compound, space group, theory, result
Ba₃Zn₃Bi, P6₃/m, DFT (r2SCAN), barium 5p occupation number per atom 6.0; EF-referenced center of mass of the occupied Ba 5p partial DOS -14.39 eV; zinc 3d occupation number per atom 10; EF-referenced center of mass of the occupied Zn 3d partial DOS -7.41 eV; bismuth 6s occupation number per atom 1.9; EF-referenced center of mass of the occupied Bi 6s partial DOS -10.20 eV
TlPbO(AsO₄), C2/c, DFT (r2SCAN), "lead 6p occupation number per atom 0.8; lead 6p band centre (filled states only, valence band top at zero) -2.66 eV; arsenic 4s occupation number per atom 0.6; arsenic 4s band centre (filled states only, valence band top at zero) -8.12 eV; arsenic 4p occupation number per atom 1.2; arsenic 4p band centre (filled states only, valence band top at zero) -4.37 eV"
BaMnPdAs₂, I4̄m2, DFT (r2SCAN), arsenic 4s occupation number per atom 1.7; EF-referenced center of mass of the occupied As 4s partial DOS -11.13 eV; arsenic 4p occupation number per atom 4.2; EF-referenced center of mass of the occupied As 4p partial DOS -3.10 eV
Cs5Au4F, I4, DFT (r2SCAN), "cesium 5p occupation number per atom 6.0; cesium 5p band centre (filled states only, valence band top at zero) -7.78 eV; gold 5d occupation number per atom 10; gold 5d band centre (filled states only, valence band top at zero) -1.40 eV; fluorine 2p occupation number per atom 5.8; fluorine 2p band centre (filled states only, valence band top at zero) -2.44 eV"